crystal  case  functional  remark  electric quadrupole coupling constant C_Q of the O-17 nucleus [MHz]
amorphous InGaZnO4 (a-InGaZnO4)  O atom (bonded to 1 In, 1 Ga and 2 Zn; 3.36 Å from the defect) at an O vacancy (charge +2; the missing O was bonded to 1 In, 1 Ga and 1 Zn; nearest metals Ga at 2.1 Å, Zn at 2.1 Å, In at 2.5 Å, Ga at 3.0 Å and Zn at 3.4 Å)  HSE06 on r²SCAN geometries  such values missed their lab check; a learned potential made the glass  -2.79